Relaxed structures from a DFT study of these cases:
- S on Si's site with added H near the interface of SiO2 on Si(001)
- S on Si's site near the interface of SiO2 on Si(001)

They can include metastable forms and reference structures, such as a clean host or a free molecule. Learned potentials proposed many of the starting structures, and made any amorphous part.

A periodic cell (H7O86SSi165, charge -1), relaxed in r2SCAN:
259
Lattice="12.1738 0 0 0 12.1738 0 -0.3008 0.1299 29.8115" pbc="T T T"
O 0.985 8.341 -0.001
O 5.993 6.084 0.101
Si 9.376 11.265 0.109
O 3.832 1.402 0.203
Si 2.48 8.962 0.409
Si 2.282 0.936 0.537
O 10.438 10.109 0.477
Si 4.506 5.564 0.645
Si 11.746 7.693 0.636
Si 7.133 10.58 0.631
Si 5.308 1.935 0.7
Si 11.928 3.924 0.729
Si 7.48 6.631 0.676
Si 9.58 3.301 0.894
O 9.891 0.329 0.998
Si 2.341 10.996 1.682
Si 3.538 7.352 1.827
Si 6.132 0.093 1.927
Si 1.137 2.448 1.942
Si 7.225 8.604 1.936
Si 10.927 9.45 1.925
Si 8.435 4.982 2.036
Si 12.121 5.883 1.982
Si 4.843 3.748 2.073
Si 9.68 1.41 2.217
Si 4.189 11.575 3.149
Si 5.346 8.021 3.243
Si 0.533 10.432 3.167
Si 2.936 3.155 3.313
Si 1.783 6.654 3.261
Si 9.062 9.111 3.336
Si 7.824 0.704 3.436
Si 11.603 1.794 3.442
Si 6.666 4.301 3.411
Si 10.269 5.569 3.389
Si 1.141 8.562 4.546
Si 3.56 1.238 4.562
Si 6.012 6.191 4.647
Si 4.764 9.816 4.628
Si 10.9 3.688 4.689
Si 2.382 4.93 4.724
Si 8.462 10.98 4.678
Si -0.031 12.127 4.725
Si 7.227 2.501 4.787
Si 9.671 7.358 4.764
Si 1.795 0.63 6.022
Si 5.348 1.86 6.012
Si 0.537 4.32 6.05
Si 4.217 5.544 6.043
Si 11.54 7.985 6.026
Si 2.943 9.168 5.977
Si 6.606 10.381 6.008
Si 9.092 3.082 6.076
Si 7.822 6.745 6.064
Si 10.283 11.578 6.06
Si 5.998 0.045 7.358
Si 9.694 1.253 7.418
Si 1.16 2.476 7.379
Si 4.789 3.692 7.386
Si 8.456 4.905 7.412
Si -0.056 6.147 7.399
Si 3.575 7.365 7.384
Si 7.205 8.568 7.407
Si 10.898 9.772 7.427
Si 2.375 10.986 7.378
Si 7.829 0.644 8.724
Si 6.625 4.277 8.746
Si 4.195 11.598 8.731
Si 11.518 1.897 8.776
Si 2.965 3.109 8.756
Si 10.29 5.532 8.761
Si 1.762 6.735 8.762
Si 5.394 7.943 8.774
Si 9.044 9.157 8.761
Si 0.554 10.414 8.764
Si -0.054 0.075 10.129
Si 3.573 1.262 10.084
Si 7.242 2.457 10.103
Si 2.398 4.926 10.149
Si 5.98 6.076 10.125
Si 9.622 7.316 10.124
Si 1.166 8.576 10.096
Si 4.787 9.79 10.096
Si 8.432 11.003 10.094
Si 10.932 3.737 10.166
Si 5.399 1.846 11.444
Si 11.464 8.006 11.405
Si 3.014 9.089 11.446
Si 10.252 11.657 11.439
Si 1.771 0.685 11.497
Si 9.06 3.107 11.465
Si 7.797 6.674 11.498
Si 6.615 10.374 11.457
Si 0.609 4.354 11.567
Si 4.183 5.545 11.555
Si 2.356 10.938 12.727
Si 9.68 1.309 12.827
Si 4.773 3.619 12.848
Si 11.93 6.199 12.802
Si 7.168 8.521 12.805
Si 10.802 9.805 12.75
Si 5.998 12.205 12.812
Si 8.34 4.827 12.902
Si 3.409 7.301 12.894
Si 1.196 2.495 12.95
Si 0.484 10.383 14.028
Si 7.822 0.74 14.148
Si 5.319 7.885 14.104
Si 8.979 9.193 14.107
Si 4.168 11.451 14.112
Si 11.489 1.903 14.24
Si 10.197 5.504 14.165
Si 3.108 2.868 14.34
Si 6.525 4.18 14.287
S 0.744 6.656 14.673
H 2.978 5.795 15.028
Si 9.69 7.417 15.449
Si 8.351 11.054 15.414
Si 5.975 6.122 15.496
Si 0.886 8.619 15.513
Si 4.791 9.677 15.52
Si -0.117 12.139 15.456
Si 3.615 0.946 15.629
Si 10.953 3.761 15.608
Si 7.163 2.371 15.75
Si 2.854 4.595 15.894
Si 7.928 6.582 16.646
Si 2.821 9.19 16.718
Si 10.223 11.442 16.744
Si 6.431 10.872 16.764
Si 1.789 12.145 16.825
Si 8.924 3.553 16.872
Si 0.761 4.303 16.92
Si 11.174 8.525 16.933
Si 5.557 0.997 16.995
O 8.329 5.062 17.123
Si 4.614 5.365 17.256
O 2.247 10.631 17.268
O 10.589 9.976 17.396
O 0.536 5.717 17.696
H 9.973 0.225 17.856
O 7.782 7.55 17.961
O 3.061 8.207 18.027
O 0.95 3.187 18.12
H 5.396 4.378 18.057
O 6.919 10.13 18.165
O 1.365 0.61 18.268
O 9.252 3.101 18.421
O 11.39 7.821 18.392
Si 4.189 7.219 18.671
Si 11.767 6.327 18.844
Si 7.013 8.658 18.833
Si 1.586 2.015 19.022
O 10.418 5.458 18.971
O 5.494 8.133 19.023
Si 4.606 1.341 19.179
O 3.197 2.199 19.209
Si 9.697 4.151 19.578
O 4.311 12.023 19.801
O 5.613 2.129 20.185
O 0.429 6.334 20.209
O 3.714 6.722 20.177
O 7.83 8.805 20.224
O 0.796 1.941 20.441
O 8.429 4.655 20.427
O 10.775 3.414 20.499
H 2.132 10.995 20.614
O 6.088 5.747 20.806
O 10.595 0.87 21.137
O 8.005 1.471 21.065
H 2.438 7.937 21.128
O 8.722 11.145 21.118
Si 3.463 11.398 21.057
Si 11.551 2.189 21.173
Si 4.721 6.37 21.415
Si 6.555 2.034 21.493
Si 7.292 4.935 21.513
Si 8.13 9.699 21.535
Si 9.113 0.441 21.638
Si 0.559 6.944 21.687
O 4.225 10.12 21.698
O 1.745 8.033 21.793
O 6.74 3.525 22.098
O 11.344 7.657 22.083
O 3.35 0.37 22.203
O 5.079 7.714 22.227
O 6.74 9.835 22.34
O 4.035 5.25 22.354
O 9.212 9.043 22.522
O 5.873 1.084 22.63
Si 5.25 9.276 22.602
O 11.796 2.645 22.711
O 0.798 5.67 22.659
O 7.798 5.837 22.764
Si 4.349 1.142 23.204
O 3.914 2.692 23.19
O 10 4.587 23.202
Si 10.404 8.246 23.237
O 9.03 0.529 23.257
Si 3.899 4.237 23.605
Si 11.02 3.508 23.841
Si 8.974 5.655 23.86
O 9.745 7.048 24.117
Si 1.091 5.3 24.193
O 11.296 9.162 24.24
O 4.991 9.446 24.203
O 2.48 4.511 24.317
O 11.304 0.238 24.459
Si 9.851 0.934 24.579
O 4.26 0.448 24.675
O 10.101 2.522 24.731
O -0.07 4.303 24.742
O 5.067 4.51 24.703
O 1.136 6.663 25.045
O 1.706 11.998 24.958
O 4.821 7.058 25.131
O 8.403 5.111 25.263
Si 5.446 8.514 25.452
O 7.074 8.503 25.602
Si 0.231 12.168 25.604
Si 11.19 9.391 25.848
Si 3.099 12.279 25.751
O 9.067 0.45 25.884
Si 4.964 5.631 25.869
O 9.597 9.44 26.108
O -0.232 10.765 26.309
Si 1.127 7.383 26.489
O 2.274 8.526 26.499
O 0.329 1.333 26.555
Si 8.079 9.275 26.622
O 2.925 1.402 26.718
Si 7.768 5.086 26.742
O 11.876 8.149 26.65
O 3.322 11.009 26.722
O 3.693 5.274 26.779
O 6.302 5.765 26.754
O 7.459 10.762 26.811
O 4.831 8.977 26.882
O 7.469 3.565 27.183
Si 8.286 12.104 27.178
Si 3.335 9.485 27.255
Si 1.575 1.937 27.45
O 1.771 3.558 27.608
O 1.397 6.217 27.602
O 7.282 1.048 27.751
Si 2.492 5.017 27.82
O 8.754 5.889 27.752
O 8.173 8.48 28.023
Si 7.298 2.528 28.403
O 9.335 11.735 28.351
Si 8.752 7.163 28.793
O 3.031 9.393 28.842
O 1.291 1.216 28.873
H -0.151 4.294 29.129
O 5.905 2.623 29.238
H 6.047 10.494 29.197
O 8.577 2.81 29.343
O 3.174 5.159 29.283
O 10.282 7.442 29.318

A periodic cell (H7O86SSi165, net moment 1 μB), relaxed in r2SCAN:
259
Lattice="12.1738 0 0 0 12.1738 0 -0.3008 0.1299 29.8115" pbc="T T T"
O 0.972 8.337 0
O 5.977 6.083 0.1
Si 9.364 11.261 0.11
O 3.814 1.401 0.204
Si 2.466 8.961 0.404
Si 2.264 0.935 0.532
O 10.422 10.099 0.476
Si 4.49 5.563 0.639
Si 11.734 7.688 0.633
Si 7.119 10.578 0.626
Si 5.292 1.935 0.692
Si 11.912 3.924 0.724
Si 7.466 6.629 0.668
Si 9.565 3.297 0.888
O 9.885 0.316 1.01
Si 2.324 10.996 1.675
Si 3.523 7.352 1.822
Si 6.117 0.093 1.918
Si 1.121 2.449 1.939
Si 7.21 8.602 1.929
Si 10.912 9.444 1.922
Si 8.42 4.979 2.031
Si 12.107 5.88 1.982
Si 4.828 3.748 2.068
Si 9.666 1.408 2.214
Si 4.172 11.577 3.138
Si 5.33 8.023 3.237
Si 0.517 10.433 3.161
Si 2.921 3.157 3.308
Si 1.769 6.655 3.258
Si 9.045 9.11 3.33
Si 7.807 0.704 3.429
Si 11.588 1.799 3.441
Si 6.65 4.299 3.405
Si 10.252 5.57 3.385
Si 1.126 8.565 4.54
Si 3.546 1.238 4.555
Si 5.996 6.192 4.638
Si 4.747 9.821 4.617
Si 10.883 3.691 4.688
Si 2.368 4.932 4.72
Si 8.443 10.98 4.669
Si -0.046 12.128 4.718
Si 7.209 2.498 4.783
Si 9.655 7.359 4.759
Si 1.78 0.63 6.012
Si 5.331 1.858 6.01
Si 0.523 4.323 6.044
Si 4.204 5.545 6.036
Si 11.524 7.99 6.019
Si 2.93 9.173 5.969
Si 6.583 10.389 5.997
Si 10.264 11.582 6.047
Si 9.072 3.084 6.072
Si 7.803 6.749 6.057
Si 5.985 0.047 7.362
Si 9.676 1.252 7.41
Si 1.146 2.475 7.368
Si 4.779 3.694 7.379
Si 8.437 4.91 7.404
Si -0.074 6.151 7.389
Si 3.565 7.369 7.373
Si 7.179 8.577 7.39
Si 10.878 9.779 7.415
Si 2.36 10.989 7.372
Si 7.816 0.654 8.729
Si 2.957 3.1 8.741
Si 6.61 4.28 8.746
Si 10.27 5.54 8.747
Si 1.751 6.741 8.744
Si 9.012 9.177 8.736
Si 4.177 11.6 8.732
Si 11.504 1.894 8.759
Si 5.378 7.945 8.771
Si 0.534 10.427 8.753
Si -0.066 0.085 10.127
Si 3.568 1.268 10.088
Si 7.238 2.471 10.111
Si 10.912 3.734 10.137
Si 2.369 4.917 10.12
Si 5.976 6.086 10.13
Si 9.573 7.335 10.084
Si 1.117 8.572 10.074
Si 4.78 9.79 10.099
Si 8.418 11.01 10.095
Si 5.401 1.846 11.447
Si 11.399 8.014 11.361
Si 2.95 9.163 11.415
Si 10.243 11.664 11.438
Si 1.76 0.707 11.495
Si 9.065 3.117 11.468
Si 0.585 4.34 11.528
Si 4.175 5.471 11.527
Si 7.794 6.681 11.506
Si 6.602 10.384 11.467
Si 11.956 6.218 12.722
Si 3.639 7.382 12.744
Si 10.805 9.813 12.745
Si 9.685 1.319 12.829
Si 7.165 8.53 12.806
Si 2.336 10.98 12.758
Si 6.008 12.217 12.825
Si 1.208 2.522 12.947
Si 4.813 3.611 12.878
Si 8.425 4.862 12.917
S 1.353 6.962 14.043
Si 8.982 9.211 14.104
Si 0.464 10.421 14.052
Si 4.173 11.474 14.118
Si 7.838 0.746 14.163
Si 11.501 1.928 14.228
Si 10.314 5.531 14.197
Si 5.37 7.909 14.202
Si 6.59 4.197 14.293
Si 3.119 2.896 14.355
H 2.795 5.822 15.366
Si 9.691 7.425 15.434
Si 0.942 8.607 15.444
Si 8.368 11.06 15.434
Si 5.988 6.098 15.539
Si -0.112 12.188 15.46
Si 3.623 0.96 15.647
Si 10.991 3.756 15.632
Si 4.796 9.725 15.556
Si 7.186 2.38 15.767
Si 2.872 4.509 16.028
Si 7.95 6.584 16.667
Si 2.828 9.195 16.723
Si 10.264 11.427 16.743
Si 6.453 10.903 16.791
Si 1.789 12.152 16.839
Si 8.95 3.559 16.892
Si 11.227 8.457 16.87
Si 5.565 1.02 17.017
Si 0.768 4.234 16.998
O 8.36 5.07 17.14
Si 4.649 5.335 17.314
O 10.722 9.947 17.287
O 2.219 10.622 17.264
O 0.542 5.71 17.652
H 10.008 0.131 17.916
O 7.815 7.58 17.955
O 3.067 8.189 18.011
H 5.482 4.385 18.105
O 0.877 3.173 18.241
O 6.934 10.148 18.182
O 1.363 0.605 18.283
O 11.421 7.799 18.347
O 9.286 3.098 18.431
Si 4.198 7.218 18.68
Si 11.8 6.316 18.837
Si 7.026 8.669 18.842
O 10.46 5.438 18.985
O 5.505 8.138 18.991
Si 1.574 1.985 19.085
Si 4.6 1.344 19.204
O 3.185 2.195 19.225
Si 9.729 4.139 19.603
O 4.309 12.017 19.799
O 5.605 2.134 20.203
O 0.476 6.352 20.189
O 3.73 6.732 20.184
O 7.826 8.801 20.237
O 8.451 4.653 20.428
O 0.806 1.877 20.507
O 10.802 3.392 20.519
H 2.139 10.983 20.618
O 6.1 5.74 20.801
O 7.998 1.459 21.06
O 8.719 11.136 21.136
Si 3.469 11.385 21.063
O 10.588 0.853 21.158
Si 11.553 2.161 21.216
H 2.456 7.948 21.158
Si 4.737 6.362 21.423
Si 6.558 2.033 21.507
Si 7.308 4.933 21.514
Si 8.13 9.691 21.555
Si 9.101 0.435 21.655
Si 0.572 6.942 21.685
O 4.235 10.103 21.689
O 1.756 8.031 21.815
O 6.757 3.525 22.1
O 11.35 7.652 22.063
O 3.362 0.358 22.204
O 5.096 7.705 22.233
O 4.042 5.24 22.348
O 6.742 9.828 22.359
O 9.215 9.023 22.526
O 5.877 1.085 22.643
O 0.792 5.66 22.649
Si 5.252 9.268 22.613
O 11.792 2.625 22.747
O 7.81 5.843 22.758
Si 4.35 1.138 23.213
O 3.91 2.687 23.183
O 9.99 4.565 23.207
Si 10.416 8.233 23.232
O 9.009 0.544 23.27
Si 3.896 4.231 23.604
Si 11.014 3.5 23.867
Si 8.978 5.648 23.862
O 9.769 7.03 24.113
Si 1.086 5.3 24.188
O 11.305 9.153 24.232
O 4.977 9.439 24.208
O 2.474 4.507 24.307
O 11.285 0.229 24.461
Si 9.838 0.934 24.593
O 4.253 0.447 24.681
O 5.061 4.504 24.702
O 10.097 2.519 24.762
O -0.076 4.311 24.75
O 1.137 6.667 25.032
O 1.696 11.998 24.955
O 4.811 7.051 25.135
O 8.394 5.114 25.262
Si 5.436 8.507 25.458
O 7.064 8.495 25.6
Si 0.219 12.162 25.601
Si 11.185 9.384 25.841
Si 3.087 12.276 25.754
O 9.05 0.446 25.892
Si 4.955 5.623 25.871
O 9.589 9.435 26.091
O -0.239 10.758 26.306
Si 1.119 7.379 26.481
O 2.264 8.523 26.5
O 0.315 1.327 26.552
O 11.866 8.14 26.644
Si 8.074 9.268 26.615
O 2.911 1.398 26.721
Si 7.758 5.077 26.741
O 3.311 11.006 26.722
O 3.684 5.261 26.778
O 6.292 5.755 26.758
O 7.45 10.751 26.816
O 4.821 8.972 26.887
O 7.462 3.553 27.175
Si 8.269 12.097 27.183
Si 3.325 9.482 27.254
Si 1.559 1.934 27.447
O 1.754 3.554 27.608
O 1.385 6.211 27.593
O 7.261 1.037 27.758
Si 2.478 5.011 27.815
O 8.744 5.874 27.757
O 8.174 8.472 28.015
Si 7.282 2.521 28.398
O 9.322 11.736 28.356
Si 8.743 7.154 28.787
O 3.02 9.392 28.842
O 1.27 1.216 28.873
H -0.163 4.297 29.127
O 5.888 2.626 29.233
H 6.033 10.49 29.193
O 8.558 2.802 29.344
O 3.156 5.158 29.281
O 10.271 7.43 29.321

A periodic cell (H7O86SSi165, net moment 1 μB), relaxed in r2SCAN:
259
Lattice="12.1738 0 0 0 12.1738 0 -0.3008 0.1299 29.8115" pbc="T T T"
O 0.976 8.322 0
O 5.979 6.064 0.1
Si 9.365 11.245 0.108
O 3.818 1.383 0.211
Si 2.471 8.946 0.403
Si 2.267 0.92 0.538
O 10.425 10.086 0.478
Si 4.49 5.548 0.638
Si 11.737 7.673 0.632
Si 7.12 10.56 0.627
Si 5.296 1.916 0.698
Si 11.914 3.904 0.732
Si 7.467 6.611 0.671
Si 9.566 3.279 0.893
O 9.88 0.303 1.009
Si 2.328 10.977 1.68
Si 3.524 7.335 1.824
Si 6.119 0.072 1.924
Si 1.12 2.428 1.949
Si 7.208 8.582 1.931
Si 10.913 9.427 1.923
Si 8.417 4.959 2.036
Si 12.107 5.864 1.984
Si 4.826 3.73 2.07
Si 9.665 1.389 2.219
Si 4.177 11.554 3.147
Si 5.33 8.003 3.243
Si 0.52 10.411 3.164
Si 2.923 3.134 3.316
Si 1.77 6.634 3.26
Si 9.043 9.085 3.33
Si 7.808 0.681 3.435
Si 11.586 1.775 3.449
Si 6.646 4.276 3.413
Si 10.251 5.549 3.387
Si 1.126 8.542 4.545
Si 3.547 1.212 4.564
Si 5.994 6.172 4.645
Si 4.752 9.797 4.631
Si 10.878 3.672 4.693
Si 2.367 4.91 4.724
Si 8.442 10.952 4.67
Si -0.047 12.101 4.723
Si 7.204 2.472 4.792
Si 9.652 7.337 4.762
Si 1.781 0.599 6.02
Si 5.33 1.823 6.028
Si 0.521 4.299 6.048
Si 4.203 5.521 6.043
Si 11.523 7.963 6.022
Si 2.931 9.147 5.977
Si 6.593 10.362 6.015
Si 10.261 11.546 6.046
Si 9.065 3.065 6.079
Si 7.8 6.731 6.064
Si 9.668 1.218 7.394
Si 1.139 2.444 7.367
Si 4.776 3.668 7.387
Si 8.431 4.897 7.415
Si -0.075 6.127 7.395
Si 3.564 7.344 7.385
Si 7.2 8.555 7.416
Si 10.875 9.747 7.421
Si 2.354 10.955 7.387
Si 5.98 12.182 7.391
Si 7.822 0.634 8.735
Si 11.489 1.848 8.741
Si 2.951 3.068 8.739
Si 6.603 4.263 8.761
Si 10.269 5.515 8.755
Si 1.751 6.715 8.755
Si 5.383 7.93 8.777
Si 9.038 9.137 8.777
Si 0.527 10.382 8.763
Si 4.163 11.554 8.765
Si -0.083 0.043 10.116
Si 3.553 1.238 10.095
Si 7.242 2.454 10.121
Si 10.902 3.683 10.106
Si 2.345 4.876 10.117
Si 5.993 6.087 10.139
Si 9.64 7.302 10.14
Si 1.096 8.53 10.101
Si 4.772 9.741 10.147
Si 8.428 10.994 10.101
Si 5.393 1.833 11.438
Si 1.735 0.654 11.483
Si 9.073 3.106 11.476
Si 0.539 4.297 11.494
Si 4.164 5.449 11.505
Si 7.823 6.67 11.517
Si 11.48 7.879 11.482
Si 2.907 9.115 11.471
Si 6.608 10.39 11.471
Si 10.25 11.624 11.46
Si 10.824 9.751 12.749
Si 9.689 1.301 12.833
Si 4.833 3.623 12.85
Si 3.661 7.333 12.813
Si 7.215 8.55 12.792
Si 2.326 10.963 12.784
Si 5.994 12.222 12.83
Si 1.163 2.481 12.885
Si 8.484 4.875 12.938
Si 0.086 6.133 12.862
Si 9.006 9.204 14.135
Si 0.466 10.354 14.074
Si 4.142 11.55 14.139
Si 7.824 0.762 14.156
Si 11.496 1.905 14.247
Si 3.057 2.981 14.247
Si 10.427 5.552 14.174
Si 5.425 7.993 14.199
Si 6.603 4.228 14.279
S 2.141 6.807 14.57
Si 8.358 11.082 15.426
Si 6.004 6.158 15.499
H 3.212 7.272 15.458
Si 9.739 7.411 15.455
Si -0.112 12.138 15.458
Si 3.595 1.105 15.632
Si 10.928 3.745 15.638
Si 4.77 9.789 15.568
Si 2.612 4.771 15.682
Si 0.94 8.746 15.686
Si 7.163 2.402 15.756
Si 7.962 6.594 16.663
Si 1.784 0.123 16.826
Si 6.442 10.943 16.782
Si 10.228 11.474 16.756
Si 8.906 3.566 16.9
Si 0.674 4.363 16.931
Si 2.833 9.397 16.871
Si 5.544 1.063 17.005
Si 11.155 8.539 16.972
Si 4.377 5.57 17.07
O 8.302 5.072 17.166
O 10.56 9.996 17.394
O 2.408 10.889 17.4
O 0.426 5.841 17.577
H 4.905 4.378 17.803
H 9.979 0.257 17.867
O 7.843 7.634 17.916
O 1.238 0.826 18.191
O 1.06 3.417 18.213
O 3.069 8.437 18.195
O 6.897 10.177 18.178
O 9.253 3.104 18.437
O 11.327 7.87 18.451
Si 4.155 7.321 18.68
Si 11.733 6.365 18.841
Si 7.039 8.695 18.823
O 10.413 5.458 18.969
O 5.543 8.106 18.988
Si 1.588 2.138 19.051
Si 4.615 1.363 19.206
O 3.202 2.207 19.235
Si 9.688 4.16 19.598
O 4.344 12.039 19.812
O 5.628 2.158 20.194
O 0.449 6.332 20.17
O 3.723 6.731 20.154
O 7.848 8.83 20.211
O 8.417 4.673 20.427
O 0.799 2.015 20.46
O 10.765 3.436 20.524
H 2.151 11.014 20.585
O 6.077 5.73 20.799
O 10.606 0.887 21.136
O 8.011 1.476 21.061
H 2.425 7.971 21.114
O 8.74 11.154 21.133
Si 3.478 11.402 21.054
Si 11.548 2.215 21.198
Si 4.718 6.367 21.406
Si 6.566 2.04 21.507
Si 7.285 4.939 21.524
Si 8.14 9.709 21.538
Si 9.124 0.455 21.645
Si 0.557 6.935 21.664
O 4.227 10.112 21.683
O 1.73 8.038 21.777
O 6.755 3.527 22.118
O 11.333 7.634 22.055
O 3.356 0.363 22.206
O 5.083 7.713 22.209
O 4.015 5.254 22.338
O 6.742 9.836 22.328
O 9.213 9.03 22.516
O 5.877 1.082 22.63
O 0.799 5.663 22.635
Si 5.254 9.273 22.596
O 11.787 2.652 22.737
O 7.788 5.853 22.765
Si 4.352 1.143 23.207
O 3.917 2.693 23.168
O 9.971 4.569 23.207
Si 10.407 8.23 23.223
O 9.033 0.56 23.26
Si 3.888 4.236 23.591
Si 11.006 3.515 23.864
Si 8.961 5.653 23.864
O 9.752 7.036 24.111
Si 1.087 5.306 24.177
O 11.302 9.147 24.221
O 4.993 9.439 24.195
O 2.465 4.495 24.298
O 11.301 0.235 24.456
Si 9.854 0.939 24.592
O 4.258 0.456 24.679
O -0.086 4.334 24.744
O 5.055 4.513 24.686
O 10.108 2.525 24.769
O 1.154 6.673 25.019
O 1.706 11.996 24.954
O 4.809 7.054 25.129
O 8.385 5.112 25.264
Si 5.442 8.507 25.449
O 7.069 8.488 25.598
Si 0.229 12.158 25.599
Si 11.188 9.378 25.831
Si 3.096 12.277 25.754
O 9.064 0.438 25.886
Si 4.951 5.624 25.861
O 9.595 9.426 26.09
O -0.234 10.751 26.295
Si 1.127 7.377 26.472
O 2.27 8.523 26.498
O 0.321 1.318 26.557
O 11.872 8.134 26.633
Si 8.08 9.259 26.613
O 2.917 1.395 26.726
Si 7.75 5.073 26.743
O 3.32 11.005 26.722
O 3.68 5.255 26.768
O 6.285 5.751 26.754
O 7.458 10.745 26.81
O 4.828 8.974 26.878
O 7.455 3.551 27.182
Si 8.28 12.09 27.177
Si 3.332 9.48 27.252
Si 1.563 1.927 27.451
O 1.754 3.548 27.609
O 1.386 6.206 27.583
O 7.271 1.031 27.749
Si 2.479 5.005 27.809
O 8.739 5.868 27.757
O 8.177 8.465 28.016
Si 7.285 2.51 28.399
O 9.326 11.724 28.355
Si 8.743 7.146 28.789
O 3.025 9.383 28.841
O 1.276 1.209 28.878
H -0.159 4.273 29.135
O 5.894 2.604 29.24
H 6.032 10.474 29.195
O 8.563 2.79 29.344
O 3.159 5.152 29.275
O 10.273 7.418 29.32
